Simulation summary

Calculations on Ga6AlSb7 (Imm2) (pressure: 6 GPa) with r2SCAN yield a volume of 26.5 Å³/atom.

Calculations on Sn4TaGe3 (P3m1) with PBE yield a calculated VBM–CBM gap of 0.00 eV.

Calculations on GeS (R3m) (biaxially strained by -4.5% in the (0001) plane, cell otherwise fixed) with PBEsol (remark: doubtful; without LO-TO splitting) yield a highest phonon wavenumber at q = 0 (without LO–TO splitting) of 123 cm-1.

With MACE-MPA-0 (machine-learned potential), we obtain for CuCr2S2Te2 (Cm) (-0.75% biaxial strain in the (100) plane) a volume of 20.8 Å³/atom.

With PBE, we obtain for MgCd2S3 (P6_3mc) a me* of 0.17 m₀.

With PBE, we obtain for ZrCoAs (P4_2/mmc) a D_calc of 7.156 g/cm3 and a mean distance to the closest neighbouring atom of 2.576 angstrom.

With PBEsol, we obtain for Hf3TiVN5 (Imm2) (remark: doubtful) a calculated VBM–CBM gap of 0.00 eV.

Calculations on Sb (Im-3m) with revPBE yield a N(E) within ~0.2 eV of EF of 0.637 states/eV per atom and a ⟨vF⟩ of 13.89 10⁵ m/s.

Calculations on HfNb3O8 (Immm) with PBE yield a volume of 12.2 Å³/atom.

Calculations on Cd7ZnSe8 (P3m1) (+3.6% shear strain between [11-20] and [0001]) with r2SCAN yield a calculated min. direct gap of 1.066 eV.

With r2SCAN, we obtain for K2Na3I5 (I4/mmm) a calculated VBM–CBM gap of 4.31 eV.

Calculations on Ga2InAsSb2 (Imm2) with PBEsol yield a D_calc of 5.583 g/cm3, a mean distance to the closest neighbouring atom of 2.552 angstrom, a unit-cell parameter a of 4.318 angstrom, a b lattice parameter of 12.89 angstrom, a cell parameter along the c axis of 6.118 angstrom and an average distance from the In site to its 4 nearest neighbors of 2.732 angstrom.

Calculations on scheelite-type AgTcO4 (I4_1/a) with PBE (remark: doubtful) yield a directionally averaged hole effective mass (harmonic mean) of 2.369 m₀.

Calculations on Ga6P2AsSb3 (Pm) with AM05 yield a calculated VBM–CBM gap of 0.00 eV.

Calculations on SnO2 (P3221) (at 4 GPa) with PBE yield a unit-cell parameter a of 5.035 angstrom, a cell parameter along the c axis of 6.143 angstrom, a D_calc of 5.566 g/cm3, a mean distance to the closest neighbouring atom of 1.965 angstrom, a minimum distance from O to its nearest neighbors of 1.965 angstrom and a longest O bond length in the first coordination shell of 1.982 angstrom. When SnO2 (rutile, P42/mnm) at ambient pressure is measured, the density is 6.994 g/cm³.

Calculations on MnCu2Ti2F14 (Cm) with PBE+U yield a net spin moment of 0.26 Bohr magnetons per atom.